Calculated properties

rMS-RPBEl gives PdNiGe in P4/nmm, No. 129 a density of states within about 0.2 eV of the Fermi energy of 0.166 states/eV per atom.
r2SCAN predicts that V5Pt in Cmmm, No. 65 has a density of states within about 0.2 eV of the Fermi energy of 0.804 states/eV per atom, an orientationally averaged unscreened plasma frequency of 4.587 eV and a direction-averaged ρλ of 9.206 10⁻¹⁶ Ω m².
vdW-DF gives Sc4NiIr3 in I4/mmm, No. 139 a density of states within about 0.2 eV of the Fermi energy of 0.433 states/eV per atom.
HSE12s predicts that TiHfWC3 in Imm2, No. 44 has a density of states within about 0.2 eV of the Fermi energy of 0.241 states/eV per atom.
r²SCAN+D3(BJ) gives Nb5Ag in Cmmm, No. 65 (uniaxial strain ε = -1.5% along [100]) a density of states within about 0.2 eV of the Fermi energy of 0.917 states/eV per atom, a strain energy per atom of 1.932 meV per atom and an axial stress under uniaxial loading (tensile positive) of -2.260 GPa.
GFN1-xTB (tight binding) gives Si3C2 in Cm (+1.6% biaxial strain in the (001) plane) a density of states within about 0.2 eV of the Fermi energy of 0.226 states/eV per atom, a strain energy per atom of 0.928 meV per atom and a ⟨σ∥⟩ (tension positive) of 0.965 GPa.
LDA gives Sr3CdIn2 in P4/mmm, No. 123 a density of states within about 0.2 eV of the Fermi energy of 0.644 states/eV per atom.
LDA predicts that TiGaSi in Cmcm, No. 63 (at p = 9 GPa) has a density of states within about 0.2 eV of the Fermi energy of 0.473 states/eV per atom.
optB86b-vdW predicts that CaAuSb in P63mc (-2.4% uniaxial strain along [1-100]) has a density of states within about 0.2 eV of the Fermi energy of 0.117 states/eV per atom.
rev-vdW-DF2 predicts that BaMg in Imma, No. 74 has a density of states within about 0.2 eV of the Fermi energy of 0.963 states/eV per atom and an avg. Fermi velocity vF of 4.073 10⁵ m/s.
HSE06 gives ZrIrCoAl in F-43m, No. 216 a density of states within about 0.2 eV of the Fermi energy of 0.199 states/eV per atom, a spin polarisation near the Fermi level of 100 %, a Hill shear modulus of 90.15 GPa, a Young's modulus E in the Hill approximation of 232.1 GPa, a single-crystal elastic constant C11 of 272.3 GPa and a single-crystal elastic constant C12 of 136.3 GPa.
HSE06 predicts that HfRu2B2 in I4/mmm, No. 139 (at p = 12 GPa) has a density of states within about 0.2 eV of the Fermi energy of 0.344 states/eV per atom.